Computed values

Compound & Space group & System & Functional & Result \\
\hline
inverse spinel ferrosoferric oxide & - & 20 GPa & PBEsol+SOC & D(E) averaged from about 0.4 eV below to about 0.4 eV above EF 0.935 states/eV per atom; maximum magnitude of the site-projected orbital moment 0.078 μB \\
Zn₂Y₆Ga₃Si & I4mm & - & DFT-PBEsol & D(E) averaged from about 0.4 eV below to about 0.4 eV above EF 0.544 states/eV per atom; arithmetic mean of the Voigt and Reuss shear moduli 37.13 GPa; Young's modulus E in the Hill approximation 95.08 GPa; C11 130.9 GPa; C12 27.05 GPa; C13 57.64 GPa \\
Ca₃Mg₂Al & P4/mmm & - & mBEEF & D(E) averaged from about 0.4 eV below to about 0.4 eV above EF 0.637 states/eV per atom \\
Ir₆Zn₃Al₂Ga & Immm & - & MS-B86bl & D(E) averaged from about 0.4 eV below to about 0.4 eV above EF 0.322 states/eV per atom; energy of mixing ΔE_mix (reference states: Ir₂ZnGa and Ir₂ZnAl, both in space group Fm3̄m) -2.023 meV atom⁻¹ \\
A15 Nb₃Au & - & - & DFT-HSE06 & D(E) averaged from about 0.4 eV below to about 0.4 eV above EF 0.922 states/eV per atom \\
Hf4Sb3AsBi4 & I4mm & - & revTPSS & D(E) averaged from about 0.4 eV below to about 0.4 eV above EF 0.310 states/eV per atom \\
Fe2AuC & C2/m & - & HSE12 & D(E) averaged from about 0.4 eV below to about 0.4 eV above EF 0.335 states/eV per atom; spin polarization near the Fermi level -34.36 %; maximum atom-resolved spin moment 3.411 μB \\
Hf₆TaNbAl₄ & C2/m & - & DFT-r2SCAN & D(E) averaged from about 0.4 eV below to about 0.4 eV above EF 0.745 states/eV per atom; Γ-point frequency of the computational cell's topmost phonon branch 317.8 cm^-1; energy of mixing ΔE_mix (reference states: Hf₃NbAl₂ and Hf₃TaAl₂, both in space group P3̄m1) -0.124 meV atom⁻¹ \\
IrCuAl2 & Cmme & - & DFT-HSE06 & D(E) averaged from about 0.4 eV below to about 0.4 eV above EF 0.058 states/eV per atom \\
Hf₆Mo₃Tl₂In & Cmmm & - & DFT-PBEsol & D(E) averaged from about 0.4 eV below to about 0.4 eV above EF 0.576 states/eV per atom; arithmetic mean of the Voigt and Reuss shear moduli 54.34 GPa; Young's modulus E in the Hill approximation 143.5 GPa; Γ-point frequency of the computational cell's topmost phonon branch 208.0 cm^-1; energy of mixing ΔE_mix (reference states: Hf₂MoIn and Hf₂MoTl, both in space group P4/mmm) 0.991 meV atom⁻¹; Poisson's ratio (Voigt–Reuss–Hill average) 0.321 \\
Nb3Bi & Pm-3n & - & DFT (LDA) & D(E) averaged from about 0.4 eV below to about 0.4 eV above EF 0.704 states/eV per atom \\
Zr₂TeSe & Imma & - & HISS & D(E) averaged from about 0.4 eV below to about 0.4 eV above EF 0.474 states/eV per atom; Γ-point frequency of the computational cell's topmost phonon branch 227.3 cm^-1 \\